Formula & Symmetry & Theory & E_f [eV atom⁻¹] \\
\hline
IrZrP₂ & P4/nmm, No. 129 & SevenNet-0 (machine-learned potential) & -0.91 \\